titanium manganese boride (TiMn2B6) (R-3m) by DFT-LDA -> density of states within about 0.4 eV of the Fermi level 0.474 states/eV per atom, spin polarisation near the Fermi level -3.98 %, largest spin moment on one atom 1.673 μB
thorium ruthenium germanide (ThRu2Ge2) (I4/mmm) by r2SCAN+rVV10 -> density of states within about 0.4 eV of the Fermi level 0.433 states/eV per atom
Au5CuSn6 (R-3), neutral Au vacancy (site 3 of 3), 24-atom cell by WC -> density of states within about 0.4 eV of the Fermi level 0.368 states/eV per atom
ordered In0.5Ga0.5As0.5Sb0.5 (R3m), tin at the indium position, 1 in every 7 substituted by optB88-vdW (remark: doubtful) -> density of states within about 0.4 eV of the Fermi level 0.145 states/eV per atom